First-principles data

At the rev-vdW-DF2 level, the reaction CH2CH* + O* → CH2C* + OH* on Ir(111) (remark: this method missed its lab check) shows an activation barrier from the separately adsorbed reactants of 1.24 eV. At the CCSD(T)//ωB97X-D3(BJ) level, gaseous TiCpBr (name: bromo(cyclopentadienyl)titanium) (remark: not checked against measurements; a ground state's spin is unsure) shows an adiabatic electron affinity of 0.61 eV and an anion vertical detachment energy of 0.65 eV. At the transition-state theory on ωB97M-V//r2SCAN+rVV10 level, the ligand transfer O* + COCl2 → O-COCl* + Cl*, which hands Cl to a top Mo atom (originally bonded to 6 O) on bare α-MoO3(010) (1.29 nm² cell) (remark: not checked against measurements; the slab may be too thin) shows a log10 of the rate of crossing the barrier in s⁻¹ (from the gas at 1 Torr, per free site, 150 °C) of -20.2, a log10 of the rate of crossing the barrier in s⁻¹ (from the gas at 1 Torr, per free site, 250 °C) of -16.1, a log10 of the rate of crossing the barrier in s⁻¹ (from the gas at 1 Torr, per free site, 350 °C) of -13.3, a log10 of the rate constant of crossing the barrier in s⁻¹ (from the adsorbed state, 150 °C) of -12.6, a log10 of the rate constant of crossing the barrier in s⁻¹ (from the adsorbed state, 250 °C) of -7.9 and a log10 of the rate constant of crossing the barrier in s⁻¹ (from the adsorbed state, 350 °C) of -4.7. At the rev-vdW-DF2 level, CHCHCHC* on O-precovered Ru(0001), 9.8 O nm⁻² (A = 1.02 nm²) shows a shortest bond from adsorbate C to surface Ru of 1.94 Å, a longest C-C bond length within the adsorbate of 1.44 Å and a longest C-H bond length within the adsorbate of 1.10 Å. At the rev-vdW-DF2 level, anti-NiAs-type MoH shows a volume of 8.7 Å³ per atom. According to ωB97M(2)//PBE0-D3(BJ), the gas-phase reaction GaMe2(NHEt) → GaMe2(NH2) + C2H4 (remark: not checked against measurements; a lower saddle may have been missed) has an activation enthalpy at 298 K (one step) of 292.7 kJ/mol. At the r2SCAN level, an excess Ge atom in non-crystalline Al₂O₃ (in the +1 charge state, mean over the most stable site of each cell) (remark: a learned potential made the glass) shows a Bader charge of Ge of 0.69 e and a net spin moment of 1 μB. At the r2SCAN-D4//ωB97X-D3(BJ) level, gaseous CuO⁻ (singlet, anion of: copper monoxide) shows an electronic energy of the triplet relative to the singlet of 0.28 eV. According to transition-state theory on rev-vdW-DF2//r2SCAN+rVV10, the reaction MoO2Cl2 → MoO2Cl* + Cl* at a full inhibitor layer of butanethiol (bound by BuSH → C4H9* + S* + ½ H2; 2.7 per nm²) on bare (110) face of tungsten (surface cell area 1.48 nm², p = 10 Pa) (remark: not checked against measurements; from a constrained structure, not a true saddle; the adsorbed precursor is ionized, so this holds only at about one per cell; the inhibitors move aside, over an unknown barrier; the top may be a constrained point on the way into the layer; with estimated vibrations) has a log10 of the net rate per site in s⁻¹, ignoring competing reactions (250 °C) of -2.3, a log10 of the net rate per site in s⁻¹, ignoring competing reactions (400 °C) of -2.0 and a log10 of the net rate per site in s⁻¹, ignoring competing reactions (550 °C) of -2.2. At the r2SCAN level, a Zn atom (bonded to 5 O; 2.52 Å from the defect) at interstitial H (charge +1; as a hydroxyl; nearest metals Ga at 2.3 Å, Zn at 2.5 Å, Zn at 2.7 Å, In at 2.8 Å and In at 3.5 Å) in non-crystalline InGaZnO₄ formed by cooling at 270 kelvin per picosecond (remark: such values missed their lab check; a learned potential made the glass; includes a lasting rearrangement of the glass) shows a quadrupole coupling C_Q of ⁶⁷Zn of 24.0 MHz and a field-gradient asymmetry η of 0.12. According to r2SCAN+rVV10, MeNH2 adsorbed on bare α-Al2O3(0001) (molecular adsorption, coverage 0.73 nm⁻²) has a deformation energy of the surface of 0.30 eV, a deformation energy of the adsorbate of 0.03 eV, an interaction energy of the deformed adsorbate and surface of -2.38 eV and a nonlocal dispersion term of the adsorption energy of -0.19 eV. According to CCSD(T)//ωB97X-D3(BJ), dissociative ionization of gas-phase Si₂H₃ by electron impact to give SiHSiH⁺ + H + 2e⁻ (parent molecule: disilenyl radical) (remark: not checked against measurements) has a thermochemical threshold energy at 0 K of 10.27 eV. At the r2SCAN with spin–orbit coupling + Boltzmann transport with a constant relaxation time level, InCa₂ [Pnma] (geometry optimized at the r²SCAN level, axis convention b < a < c) (remark: the same calculation in r2SCAN missed its lab check on Hall coefficients for a constant mean free path) shows an ordinary weak-field Hall coefficient at 295 K (negative if electron-like) (field along a) of -1.86 ×10⁻¹⁰ m³/C, an ordinary weak-field Hall coefficient at 295 K (negative if electron-like) (field along b) of -8.50 ×10⁻¹⁰ m³/C, an ordinary weak-field Hall coefficient at 295 K (negative if electron-like) (field along c) of -8.56 ×10⁻¹⁰ m³/C and an ordinary weak-field Hall coefficient at 295 K (negative if electron-like) (averaged over directions) of -6.31 ×10⁻¹⁰ m³/C. According to r2SCAN with HSE06 band edges, Cl incorporated on the O sublattice (Cl_O) in ferroelectric NbLiO₃ [R3c] (at the chemical-potential limit giving the lowest formation energy, Δμ(Cl) = -2.13 eV, Δμ(O) = -3.56 eV (elemental references)) (remark: not converged with the cell's size; not checked against measurements) has a formation energy with Fermi level at valence band top (charge +1) of -2.16 eV and a formation energy with Fermi level in mid gap of 0.36 eV. According to r2SCAN+rVV10, polar o-ZrO₂ with 6.25% of the cations replaced by Ti (uniform switching with polar-spacer interchange, (001) film, ε_biax = -2%, one quasirandom Zr₃₀Ti₂O₆₄ cell) has a mean travel of the anions relative to the cations of 0.611 Å and an effective charge of an anion over its travel of -2.05 e. At the RPBE-D3//r2SCAN+rVV10 level, SiMe3(NMe2) adsorbed on Si(111), with one H on each top Si atom (molecular adsorption, coverage 0.87 nm⁻²) (remark: not checked against measurements) shows an adsorption energy (negative if bound) of -0.40 eV.